LDA run on HfZrTiTe₄Se₂ [#8] finished: density of states within about 0.4 eV of the Fermi level = 0.352 states/eV per atom
vdW-DF-cx run on LaIr₂Zn₂B [#123], neutral missing La atom, 24-atom cell finished: density of states within about 0.4 eV of the Fermi level = 0.353 states/eV per atom
HSE03 run on Ti5Ru8Al3 [P2/m] finished: density of states within about 0.4 eV of the Fermi level = 0.308 states/eV per atom
TM run on Rh₃Pt₁₂Cu [#123], Fe replacing Pt (site 3 of 5), 8.33% Fe finished: density of states within about 0.4 eV of the Fermi level = 1.239 states/eV per atom, spin polarisation near the Fermi level = -0.94 %, net spin moment of the cell = 4.784 μB, largest spin moment on one atom = 3.204 μB
rev-vdW-DF2 run on Ca₂AgSi₃ [#69], Pt replacing Ag, 1 in 4 finished: density of states within about 0.4 eV of the Fermi level = 0.250 states/eV per atom
PBEsol run on Ti₂RuNi₂Al₅ [#123], Ga replacing Al (13-fold site), 1 in 20 finished: density of states within about 0.4 eV of the Fermi level = 0.620 states/eV per atom
PBEsol run on UOS [#129] (remark: doubtful) finished: density of states within about 0.4 eV of the Fermi level = 1.781 states/eV per atom, spin polarisation near the Fermi level = 89.17 %
r²SCAN+rVV10 run on Mo₃VS₃Te₅ [#1] finished: density of states within about 0.4 eV of the Fermi level = 0.311 states/eV per atom